{"compound": "orthorhombic Ba3Ga3Si2", "space_group": "Cmcm", "method": "r2SCAN", "intensity reflection coefficient at 450 nm [%]": 44, "intensity reflection coefficient at 550 nm [%]": 42, "intensity reflection coefficient at 633 nm [%]": 43, "intensity reflection coefficient at 650 nm [%]": 43}
{"compound": "trigonal RbLi2AcSb2", "space_group": "P-3m1", "method": "HSE06", "computed smallest direct gap [eV]": 1.70, "computed band gap in the presence of spin-orbit coupling [eV]": 1.08, "computed min. direct gap (incl. SOC) [eV]": 1.46}